ωB97M-V//ωB97X-D3(BJ) gives the electron-induced dipolar dissociation of gaseous W(OH)2 into W(OH)⁺ and OH⁻ (remark: not checked against measurements; a ground state's spin is unsure) an Eth (thermochemical, 0 K) of 11.23 eV.

PBE0-D3(BJ)//ωB97X-D3(BJ) predicts that the gas-phase dissociation SiCl3(NEt2) → SiCl3 + NEt2 (remark: not checked against measurements) has a BDE(0 K) of 3.94 eV.

DFT-LDA gives monoclinic (P21/c) HfO2 with Mg on 9.38% of the cation sites and compensating vacancies on 4.69% of the O sites (stress-free, one quasi-random Hf29Mg3O61 cell) a mean static dielectric constant at fixed strain of 16.3, a smallest eigenvalue of the static εr tensor at zero strain change of 14.2, a middle eigenvalue of the static dielectric tensor at fixed strain of 16.9 and a largest principal static εr at constant strain of 17.7.

r2SCAN+rVV10//rev-vdW-DF2 gives CCHCHC(C)CHC adsorbed on Rh(111) (remark: the same calculation in rev-vdW-DF2 missed its lab check; the slab's lower magnetic state isn't used) a formation energy (reference species: CH4(g), H2(g)) of 8.13 eV.

r2SCAN+rVV10//rev-vdW-DF2 gives the reaction SiI3OC(CH3)(CHC(CH3)(O))* → acac* + SiI3* on Si-terminated PtSi(011) (axes b < a < c) (acac: acetylacetonate) (remark: the same calculation in rev-vdW-DF2 missed its lab check; only an estimate, as no saddle converged) a transition-state energy referenced to the vapour-phase reactant of -1.93 eV.

DFT (PBEsol) predicts that the band of the bend of OH bonded to Hf and Si (one mode per cell) at the reacting site before the step O-HfCl3* + H2O → O-HfCl2(OH)* + HCl (earlier: HfCl4 binds at O-H and loses Cl as HCl) on (101) surface of α-cristobalite SiO2 with 4.9 Q³ silanols/nm² (simulation cell of 1.6 nm²) (remark: not checked against measurements) has an integrated IR absorption intensity per cell, polarised along the surface normal of 110 km/mol.

HISS gives the point defect H_i in β-silicon nitride (P63/m) (total magnetization (μB): 0 for q = +1, 1 for q = 0, metastable minimum for q = +1) (remark: a lower electronic state was found; one charge is never the lowest (negative U); one vibration describes it poorly; such values missed their lab check) a SHR in charge state +1, from the geometry of charge state 0 of 14, a 1D effective phonon energy ħΩ, charge +1, +1/0 CCD of 356 meV and a 1D effective phonon energy ħΩ, charge 0, +1/0 CCD of 70 meV.

a collision-limit estimate on PBE0-D3(BJ) with Lindemann falloff gives the gas-phase reaction TaBr5 → TaBr4 + Br (remark: not checked against measurements) a log10(k_max / s⁻¹) at 300 °C in 100 Pa N2, with k_max an upper bound on the rate constant of -7.9.

r2SCAN+rVV10 gives a shorted SrNbO3(001)/PbZr0.5Ti0.5O3(001)/SrNbO3(001) MFM stack (tetragonal P4mm ferroelectric, SrO electrode termination) (17 cation planes thick, ending in (Zr,Ti)O2, ordered alloy, cubic perovskite SrNbO3 strained to fit the film, abrupt single-domain model, at the interface that the polarization points toward) (remark: not checked against measurements) an interfacial Zr–Sr contact density (Zr in the film, Sr in the electrode) of 12.6 per nm², a minimum Zr(film)–Sr(electrode) interatomic distance d_min of 3.47 Å, a mean separation of film Zr and electrode Sr atoms in contact across the interface of 3.47 Å, an interfacial Pb–Sr contact density (Pb in the film, Sr in the electrode) of 6.3 per nm², a minimum Pb(film)–Sr(electrode) interatomic distance d_min of 3.90 Å and a mean separation of film Pb and electrode Sr atoms in contact across the interface of 3.90 Å.

rev-vdW-DF2 on r2SCAN+rVV10 geometries gives the reaction Zr-O + NH3 → Zr-NH2 + H-O of one molecule with one Zr-O bond in amorphous ZrO2 (at one 2.02 Å bond picked for a low transition state, with the attacked Zr bonded to 6 O, and the leaving O to 3 Zr at angles of 130° and 132° to the bond) (remark: barely checked against measurements; a learned potential made the glass; other bonds change too; probably about 0.2 eV too low, to judge by coupled cluster on molecules; the search is unsure in glasses with a metal; includes the molecule's move from another atom, where it may react more easily; the attacked bond doesn't fully break) an E_act with respect to the molecule's most favorable state next to the bond of 0.73 eV.

rev-vdW-DF2 gives the band of the Si-H stretch of SiH bonded to three Si (one mode per cell) at the reacting site after the step GeH4(g) → GeH3* + H* (at two bonded surface atoms (bare Si and bare Si)) on Si(110) covered with hydrogen except at the reacting site (simulation cell of 1.3 nm²) (remark: the product may have lower forms) a mean length of the bonds involved in the stretch of 1.509 Å.

r2SCAN meta-GGA gives a H_i-Al_Hf pair in monoclinic hafnium dioxide (P21/c) (ground-state structure at each charge state q) (remark: not checked against measurements) a lowest principal value of the force dipole tensor at defect charge q = -2, Fermi level at the top of the valence band (positive when it dilates the crystal) of -13.1 eV, an elastic dipole P_mid (intermediate eigenvalue, positive for outward expansion of the crystal), charge -2, EF = VBM of 0.7 eV and a maximum eigenvalue of the elastic dipole tensor Pij for q = -2 and EF = E_VBM (positive = expansive) of 4.9 eV.

r2SCAN ΔSCF gives an In atom (neighbours O at 2.12, 2.19, 2.21, 2.24 and 2.30 Å; H at 1.83 Å; nearest metal Ga at 3.14 Å; 1.83 Å from the defect) at interstitial H (charge -1; as H on metal; nearest metals In at 1.8 Å, In at 2.1 Å, Zn at 2.5 Å, Ga at 2.5 Å and Zn at 3.2 Å) in amorphous oxide with a metal composition of In:Ga:Zn = 4:2:3 (remark: not checked against measurements; a learned potential made the glass; usually not the lowest form at this charge; without the cell's charged background, about 0.2 eV higher per unit of positive charge) an In 3d core-level binding energy shift relative to the In average in the defect-free film of -0.26 eV.

CCSD(T)//ωB97X-D3(BJ) predicts that gaseous IrCl(PF3) (name: chloro(trifluorophosphine)iridium) (remark: not checked against measurements; not a one-electron transition, so may not be a spectrum's first strong band) has a vertical ionization potential of 9.85 eV.

r2SCAN+rVV10 with HSE06 band edges gives Fe on Mo's site in 3R-MoS2 (R3m) (remark: a further charge may be stable; a charge may not be stable; this method missed its lab check) a lower limit of the stable charge states of -2 e.

r2SCAN-D4//PBE0-D3(BJ) predicts that the gas-phase reaction Hf(vinyl)(NMe2)3 → Hf(NMe2)3 + vinyl (remark: not checked against measurements) has a BDE_298 of 345.8 kJ/mol.